Computed values

A surface O atom (bonded to 2 Hf; 0.1 Å below the adsorbate-free surface's top heavy atom) beside intact adsorbed SiMe3(NHSiMe3) on bare monoclinic HfO2(001) (coverage 0.95 per nm²) was studied in PBEsol ΔSCF on r2SCAN+rVV10 geometries (remark: its lab check passed, but had no case like this; the surface is metastable, as it has a lower form; at best metastable, as a reacted form is lower; a bond of the surface opens), where its O 1s binding energy (referenced to the vacuum level of the adsorbate-free surface, calibrated to one measured line) equals 535.08 eV and its EB(O 1s) − EB(substrate O 1s) equals -1.11 eV.
Within r2SCAN ΔSCF on r2SCAN+rVV10 geometries, a surface O atom (bonded to H and Si, and to Ga of the adsorbate; level with the adsorbate-free surface's top heavy atom) beside the adsorbed product of the step O-Ga(NMe2)2* + H → O-Ga(NMe2)* + HNMe2 (earlier: Ga(NMe2)3 monomer binds at O-H and loses NMe2 as HNMe2) on silanol-terminated SiO₂ (α-cristobalite, (101) face) with 4.9 single ≡Si–OH sites per nm² (coverage 0.61 × 10¹⁴ cm⁻²) (remark: its lab check passed, but had no case like this; the product may have lower forms) is found to have an O 1s binding energy (referenced to the vacuum level of the adsorbate-free surface, calibrated to one measured line) of 539.35 eV, an EB(O 1s) − EB(substrate O 1s) of 1.38 eV, an O 1s CLS in the initial-state approximation, relative to the substrate peak of 1.39 eV and a final-state contribution to the O 1s core-level shift relative to the substrate peak of -0.01 eV.